{"compound": "A-lanthanum oxide", "system": "complex of Y replacing La and Ge replacing La, q = -3", "method": "r²SCAN", "remark": "such values missed their lab check", "O 1s EB(defective) − EB(pristine) in the initial-state picture for an atom 3.6 Å from the defect centre [eV]": -0.61, "O 1s EB(defective) − EB(pristine) in the initial-state picture for an atom 3.8 Å from the defect centre [eV]": -0.53, "O 1s EB(defective) − EB(pristine) in the initial-state picture for an atom 4.0 Å from the defect centre [eV]": -0.31, "O 1s EB(defective) − EB(pristine) in the initial-state picture for an atom 4.1 Å from the defect centre [eV]": 0.11, "O 1s EB(defective) − EB(pristine) in the initial-state picture for an atom 4.5 Å from the defect centre [eV]": -0.26, "O 1s EB(defective) − EB(pristine) in the initial-state picture for an atom 4.9 Å from the defect centre [eV]": -0.52}
{"compound": "luzonite Ga3AlAs4", "space_group": "P-43m, cubic", "system": "Ru interstitial defect, ordered phase of the alloy", "method": "HSE06", "remark": "a lower state may be missing; less sure for a partly filled d or f shell; this method missed its lab check", "(2+/+) charge transition level above the VBM [eV]": 0.33, "(2+/+) charge transition level below the CBM [eV]": 1.34, "(+/0) charge transition level above the VBM [eV]": 0.70, "(+/0) charge transition level below the CBM [eV]": 0.97}
{"compound": "iridium (Ir)", "space_group": "Fm-3m, cubic", "system": "vacancy-mediated migration of Bi, substituting for Ir, as a complex with a vacant Ir site", "method": "r²SCAN", "QTAIM charge of Bi in the ground-state configuration [e]": 0.91, "local magnetic moment on Bi in the most stable configuration [Bohr magnetons]": 0, "relaxation volume in the lowest-energy state [Å3]": 3.0, "shortest Bi–Ir interatomic distance in the most stable configuration [Å]": 2.70}
{"compound": "rutile TiO2", "space_group": "P42/mnm", "system": "Os on Ti's site, net spin 1 μB at charge +3 and 2 μB at charge +2", "method": "HSE06 + one-dimensional multiphonon theory", "remark": "depends on the cell's size; from an extrapolated curve; other routes probably dominate; such values missed their lab check badly, and real capture can be far faster", "direct nonradiative multiphonon electron capture cross section at T = 300 K, initial charge state +3 [cm²]": 1.1e-24, "direct nonradiative multiphonon electron capture cross section at T = 450 K, initial charge state +3 [cm²]": 4.1e-24, "electron capture coefficient Cn at 300 K by direct multiphonon capture, initial charge state +3 [cm³/s]": 1.4e-17}
{"compound": "the reaction N2H4* → NH2NH* + H* on Ru(10-15) precovered with 1.2 chd per nm²", "system": "1.69 nm² cell, chd: 1,3-cyclohexadiene", "method": "RPBE//rev-vdW-DF2", "remark": "any barrier to entering the layer is left out", "apparent activation barrier, referenced to the gas-phase reactant [eV]": 0.25}
{"compound": "gas-phase oxidative addition Rh(EtCp) + CH4 → RhH(EtCp)(CH3)", "method": "ωB97X-D3(BJ)", "ΔS of reaction at 1 bar and 298 K [J/(mol K)]": -157.3, "ΔZPE of reaction [kJ mol⁻¹]": 1.8}
{"compound": "ZrC", "space_group": "Fm-3m", "system": "Mg migration by the vacancy mechanism, on Zr's site, paired with a vacancy of Zr", "method": "r²SCAN", "remark": "this method missed its lab check; a lower path may be missing", "Ea for diffusion at constant cv [eV]": 3.62}
{"compound": "a-InGaZnO4 (cooling rate 270 K/ps)", "system": "O atom (bonded to 1 In, 1 Ga and 1 Zn; 2.79 Å from the defect) at an O vacancy with one H 3.6 Å away (charge -1; as H on metal; the missing O was bonded to 2 In and 1 Ga; the metals nearest to the vacant site are Zn at 1.5 Å, In at 1.9 Å, Zn at 2.1 Å, Zn at 2.6 Å and Ga at 3.0 Å)", "method": "r²SCAN", "remark": "not checked against measurements; a learned potential made the glass; metals trap two of the electrons, and in HSE06 such forms are almost never as stable as charge +1; includes a lasting rearrangement of the glass; without the cell's charged background, about 0.2 eV higher per unit of positive charge; with the core hole its sign may differ", "O 1s binding energy shift in the initial-state approximation, relative to the O mean in the pristine film [eV]": 0.03, "O 1s binding energy shift in the initial-state approximation, relative to the same atom without the defect [eV]": 0.41}
{"compound": "rhombohedral lithium niobate", "space_group": "R3c, rhombohedral", "system": "Cu replacing Nb, under the most favourable growth conditions for the dopant, Δμ_Cu = -0.47 eV and Δμ_Nb = -7.72 eV relative to the elemental phases", "method": "r2SCAN with HSE06 band edges", "remark": "not checked against measurements", "energy of formation for net charge -3 with the electron chemical potential at the VBM [eV]": 10.33, "energy of formation for net charge -4 with the electron chemical potential at the VBM [eV]": 14.18, "formation energy (EF = Eg/2) [eV]": 2.65}
{"compound": "C interstitial near the nitrided SiO2/4H-SiC interface on the polar faces", "system": "5.4 Å into the 4H-SiC from interface 2, the C face, (000-1), of 4H-SiC against nitrided SiO2, bonded to 1 C + 2 Si at charge +2, bonded to 4 Si at charge -2", "method": "HSE06", "remark": "one site in one model; this method missed its lab check", "spacing of the (q/q−1) and (q+1/q) charge transition levels, U_eff = ε(q/q−1) − ε(q+1/q), at q = +1 [eV]": 0.75, "spacing of the (q/q−1) and (q+1/q) charge transition levels, U_eff = ε(q/q−1) − ε(q+1/q), at q = 0 [eV]": 1.21}
{"compound": "bare β-Si3N4(0001)", "system": "N atom (in C10H29N5Ta; bonded to 2 C and Ta; N-C 1.45 to 1.46 Å, N-Ta 1.99 Å) of reacted Ta(NMe2)5 (split into C8H23N4Ta (on N and Si), H (on N) and C2H6N (on Si)), coverage 0.67 per nm²", "method": "PBEsol ΔSCF on r2SCAN+rVV10 geometries", "remark": "its lab check passed, but had no case like this; the surface is metastable, as it has a lower form; other products may be lower", "BE(N 1s) relative to E_vac of the surface prior to adsorption (single-line experimental calibration) [eV]": 404.58, "N 1s core-level shift with respect to the substrate line [eV]": 1.77}
{"compound": "interstitial-type O defect near the boundary of non-crystalline La2O3 on non-crystalline SiO2", "system": "2.0 Å into the amorphous SiO2 from interface 1, bonded to 1 La + 1 O + 1 Si at charge 0, bonded to 2 Si at charge -2", "method": "TASK", "remark": "one site in one model; shallow levels aren't counted; includes a wider rearrangement of the stack", "stable charge state q for any EF in the a-La2O3 gap [e]": -2}
{"compound": "the reaction SiH3N(CH3)2* → SiH2N(CH3)2* + H* on Si-terminated CoSi2(111) precovered with 0.7 iPr-dad per nm²", "system": "1.49 nm² cell, iPr-dad: 1,4-diisopropyl-1,4-diazabutadiene", "method": "harmonic transition-state theory on optB88-vdW//rev-vdW-DF2", "remark": "the same calculation in rev-vdW-DF2 missed its lab check on clean surfaces' barriers; it may split as it lands; the saddle is mainly another motion than the bond's breaking; may be too fast, as any rise to the separated fragments isn't counted", "log10 of the forward rate coefficient in s⁻¹ at 200 °C": 7.1, "log10 of the forward rate coefficient in s⁻¹ at 300 °C": 8.1, "log10 of the forward rate coefficient in s⁻¹ at 400 °C": 8.7}
{"compound": "amorphous oxide of In and Zn in the atomic ratio 1:5", "system": "O atom (bonded to 1 In and 3 Zn at 1.96 to 2.14 Å), quenched, defect-free, sample ID 5", "method": "LAK on r2SCAN geometries", "remark": "such values missed their lab check; a learned potential made the glass", "electric quadrupole coupling constant C_Q of the O-17 nucleus [MHz]": 1.67}
{"compound": "substitutional Pt on a top-layer Ti site of the Si/Ti-terminated C54 TiSi2(131) surface", "system": "a < b < c setting", "method": "r2SCAN+rVV10 on rescaled rev-vdW-DF2 geometries", "remark": "the same calculation in rev-vdW-DF2 missed its lab check on pure metals", "E_sub (Pt replacing Ti, solid Pt and Ti as references) [eV]": -0.77, "energy of the impurity at this site relative to the same kind of site 4.6 Å deep (negative means more stable here) [eV]": -1.73}
{"compound": "a single Ge adatom on monolayer 1T-SnS2", "method": "transition-state theory on rev-vdW-DF2 with r2SCAN+rVV10's prefactor", "remark": "the same calculation in r2SCAN+rVV10 missed its lab check on barriers", "jump rate per path along the easiest diffusion direction at 25 °C [s⁻¹]": 4e+06, "jump rate per path along the easiest diffusion direction at 100 °C [s⁻¹]": 6.4e+07, "jump rate per path along the easiest diffusion direction at 250 °C [s⁻¹]": 1.5e+09, "jump rate per path along the easiest diffusion direction at 400 °C [s⁻¹]": 8.5e+09}
{"compound": "boron nitride (BN)", "space_group": "F-43m, cubic", "system": "P interstitial defect, minimum-energy geometry along the jump path", "method": "PBEsol", "remark": "a rival form or path lies close; not checked against measurements", "lowest principal elastic dipole moment at charge +1 and EF = Ev (positive sign: defect expands the lattice) [eV]": 22.4, "second-largest principal value of the elastic dipole tensor Pij at q = +1 with the Fermi level at the valence band edge (positive sign for expansion) [eV]": 35.7, "largest eigenvalue of the defect force-dipole tensor at charge +1, with the Fermi level at the valence band edge (positive when the defect expands the lattice) [eV]": 62.5}
{"compound": "amorphous oxide of Ga and Zn in the atomic ratio 1:1", "system": "O atom (neighbours Ga at 1.85 Å (which has 4 O), Ga at 1.89 Å (4 O), Ga at 1.98 Å (3 O); 3.07 Å from the defect) at an O vacancy (charge 0; the missing O was bonded to 1 Ga and 3 Zn; nearest metals Zn at 1.6 Å, Ga at 1.6 Å, Zn at 1.8 Å, Ga at 3.0 Å and Zn at 3.0 Å)", "method": "LAK with a full core hole on r2SCAN geometries", "remark": "such values missed their lab check; a learned potential made the glass", "oxygen K-edge absorption threshold shift ΔE relative to the same atom in the absence of the defect [eV]": -0.39, "shift of the intensity-weighted mean energy of the O K-edge absorption vs. the same atom with the defect absent [eV]": 0.02}
{"compound": "Si(OH)3-Si(SiH3)3 + CH3CO3H reaction (aqueous Si-Si oxidation, cluster model of Si)", "system": "stepwise oxidative pathway, 1 M etchant, 3 added explicit waters", "method": "r2SCAN-D4/SMD//B3LYP-D4", "remark": "this method missed its lab check", "ΔG‡(25 °C, largest rise from reactants or any earlier minimum) [kJ mol⁻¹]": 57.6, "log₁₀(k_TST/s⁻¹) per bond (25 °C, [etchant] = 1 M)": 2.7}
{"compound": "midpoint configuration between AbC AcB and AbC BaC in antiparallel-stacked bilayer CaI2", "system": "registry given bottom first, anions in caps", "method": "LDA", "remark": "not checked against measurements", "energy measured from that of the AbC AcB stacking sequence [meV per unit cell]": 16.52, "d_int (distance between the layers' facing atomic planes) [Å]": 3.433}
{"compound": "ferroelectric orthorhombic (Pca2_1) Hf0.5Zr0.5O2(111) sandwiched between short-circuited Pt(111) electrodes", "system": "6 cation planes thick, ordered alloy, fcc Pt strained to fit the film, abrupt single-domain model, polarization counted from cubic fluorite, polarized from bottom to top, with one O vacancy just above cation plane 5 from the bottom (by its place in the cubic fluorite), on a site that is fourfold in the bulk, one per 45 Å², neutral cell, planes counted from the interface that the polarization points away from", "method": "r2SCAN+rVV10", "remark": "not checked against measurements; an electrode reconstructed", "Fermi-level-referenced band shift from the defect at cation plane 1 [eV]": -0.25, "Fermi-level-referenced band shift from the defect at cation plane 2 [eV]": -0.44, "Fermi-level-referenced band shift from the defect at cation plane 3 [eV]": -0.68, "Fermi-level-referenced band shift from the defect at cation plane 4 [eV]": -0.94, "Fermi-level-referenced band shift from the defect at cation plane 5 [eV]": -0.85, "Fermi-level-referenced band shift from the defect at cation plane 6 [eV]": -0.44}
{"compound": "the transition state of the gas-phase protolysis Zn(C2H5)(NH2) + NH3 → Zn(NH2)2 + C2H6", "system": "singlet path", "method": "ωB97X-D3(BJ)", "H···C separation in the nascent bond [Å]": 1.45, "Mayer bond order (MBO) of the H–C bond being formed": 0.43}
{"compound": "gaseous LaH(NHMe)2", "system": "name: hydridobis(methylamido)lanthanum", "method": "binary-encounter-Bethe (BEB) theory on G0W0 levels//ωB97X-D3(BJ)", "remark": "not checked against measurements", "10 eV total electron ionisation (EI) cross-section [Å²]": 1.21, "12 eV total electron ionisation (EI) cross-section [Å²]": 2.82, "15 eV total electron ionisation (EI) cross-section [Å²]": 5.22, "20 eV total electron ionisation (EI) cross-section [Å²]": 9.28, "30 eV total electron ionisation (EI) cross-section [Å²]": 14.5, "50 eV total electron ionisation (EI) cross-section [Å²]": 18.6}
{"compound": "F diffusion along the Σ13 (510)[001] symmetric tilt grain boundary in bcc Mo", "method": "r²SCAN", "remark": "this method missed its lab check", "energy of the segregated solute minus that at its most stable site in bulk Mo [eV]": -2.95}